First-principles data

A surface Rh atom (bonded to 9 Rh, and to Cl of the adsorbate; level with the adsorbate-free surface's top heavy atom; one of 3 alike) beside the adsorbed product of the step MoO2Cl2 → MoO2Cl* + Cl* on clean Rh(111) (coverage 1.01 per nm²) was studied in r2SCAN on r2SCAN+rVV10 geometries (remark: the product may have lower forms), where its ground-state Bader charge of Rh equals 0.08 e, its Bader charge of Rh with the core hole (hole charge included) equals -0.04 e and its highest minus lowest initial-state Rh 3d5/2 core-level shift (CLS) among like atoms equals 0.10 eV.